Calculated properties

DFT-PBEsol predicts that Cd substituting for Mg in MgLaNi2As2 (C2/m) (1 in 4) has a density of electronic states g(E) within roughly 0.4 eV on either side of the Fermi level of 0.493 states/eV per atom.
DFT-HSE06 predicts that Ni replacing Au in Au₂Mg₂Ba (I4/mmm, no. 139) (substituted fraction x = 1/10) has a density of electronic states g(E) within roughly 0.4 eV on either side of the Fermi level of 0.440 states/eV per atom.
DFT-PBEsol gives SnZn₅Ti₂ (Pbam, no. 55) a density of electronic states g(E) within roughly 0.4 eV on either side of the Fermi level of 0.424 states/eV per atom.
r²SCAN+rVV10 gives B replacing C (site 4 of 4) in NbTa₃Ti₄C₈ (P-1, no. 2) (substituted fraction x = 1/16) a density of electronic states g(E) within roughly 0.4 eV on either side of the Fermi level of 0.283 states/eV per atom.
DFT-PBEsol predicts that theta-tantalum mononitride (P-6m2, no. 187) has a density of electronic states g(E) within roughly 0.4 eV on either side of the Fermi level of 0.064 states/eV per atom, a G_VRH of 257.3 GPa, a VRH Young's modulus of 624.6 GPa, an elastic tensor component C11 of 675.3 GPa, an elastic tensor component C12 of 216.8 GPa and an elastic tensor component C13 of 159.8 GPa. When TaN (ε, P-62m) is measured, the Young's modulus is 575.65 GPa (293 K).
vdW-DF3-opt1 gives W replacing vanadium in Mo₆VTi (P4/mmm, no. 123) (substituted fraction x = 1/4) a density of electronic states g(E) within roughly 0.4 eV on either side of the Fermi level of 0.632 states/eV per atom.
DFT-HSE06 gives Fe substituting for Cr in Hf2TiCrN4 (I-4m2) (1 in 4) a density of electronic states g(E) within roughly 0.4 eV on either side of the Fermi level of 0.244 states/eV per atom, a spin polarization near EF of 7.39 % and a maximum local spin moment of 3.423 Bohr magnetons.
HISS predicts that a neutral Cr antisite on the vanadium site (next to 4 Cr, 1 Mn and 9 V) in MnCrV₄ (P4/mmm, no. 123) (simulation box of 24 atoms) has a density of electronic states g(E) within roughly 0.4 eV on either side of the Fermi level of 0.560 states/eV per atom.